r²SCAN run on SrO (Fm-3m), cleavage on the (100) plane (remark: this method missed its lab check; leaves out plastic flow and lattice trapping) finished: ideally brittle (Griffith) mode I toughness, minimised over crack front orientation = 0.442 MPa m^0.5, ideally brittle (Griffith) mode I toughness, maximised over crack front orientation = 0.443 MPa m^0.5
r²SCAN run on molybdenum phosphide (P-6m2, hexagonal), mode I cleavage on (11-20), WC-type structure (remark: this method missed its lab check; r2SCAN probably overstates the clean faces' magnetism; may depend on the slab's thickness; leaves out plastic flow and lattice trapping) finished: ideally brittle (Griffith) mode I toughness, minimised over crack front orientation = 1.25 MPa m^0.5, ideally brittle (Griffith) mode I toughness, maximised over crack front orientation = 1.34 MPa m^0.5
r²SCAN run on palladium monosilicide (Pnma, orthorhombic), mode I cleavage on (100), MnP-type structure, axes b < a < c (remark: this method missed its lab check; leaves out plastic flow and lattice trapping) finished: ideally brittle (Griffith) mode I toughness, minimised over crack front orientation = 0.77 MPa m^0.5, ideally brittle (Griffith) mode I toughness, maximised over crack front orientation = 0.85 MPa m^0.5
r²SCAN run on zirconia (P2_1/c, monoclinic), mode I cleavage on (010), baddeleyite structure, axes a < b < c, β = 99° (remark: this method missed its lab check; may depend on the slab's thickness; the slab may have begun to change phase, so it may depend on the thickness; leaves out plastic flow and lattice trapping) finished: ideally brittle (Griffith) mode I toughness, minimised over crack front orientation = 0.90 MPa m^0.5, ideally brittle (Griffith) mode I toughness, maximised over crack front orientation = 0.98 MPa m^0.5